DFT results

[DFT (r2SCAN)] Nb3Rh4Sb4 (P-43m): density = 8.39 g/cm³, energy above competing phases = 105 meV/atom, cohesive energy = 5.18 eV/atom, states at Fermi level = 0.87 per eV per atom